DFT results

ordered Mg₀.₂₅Zn₀.₅Cd₀.₂₅S₀.₂₅Se₀.₂₅Te₀.₅ in P1 was studied in LDA, where its calculated E_gap equals 1.1 eV.